Simulation summary

[optB88-vdW] Hf₄B₂GeZn (space group P6̄m2, #187): calculated bandgap energy = 0.00 eV
[HSE06 hybrid DFT] Co₂FePd (space group P4/nmm, #129): calculated bandgap energy = 0.00 eV
[HSE06 hybrid DFT] ordered Si₀.₅Sn₀.₅ (space group P3m1, #156), -2.25% biaxial strain in the (0001) plane, other dimensions held: calculated bandgap energy = 0.98 eV
[WC] Cd₂HgC₃N₆ (space group C2/m, #12): calculated bandgap energy = 1.20 eV
[r2SCAN meta-GGA] PbTaNO₂ (space group P4mm, #99): calculated bandgap energy = 1.40 eV
[DFT-LDA] Nb₅Mn (space group P4/mmm, #123), -1% uniaxial strain along [100]: calculated bandgap energy = 0.00 eV
[r2SCAN meta-GGA] Sr₂WO₄ (space group I4/mmm, #139), +1% biaxial strain in the (100) plane: calculated bandgap energy = 0.00 eV
[HSE06+D3(BJ)] C5H5ClIAs (space group P21/m): calculated bandgap energy = 3.27 eV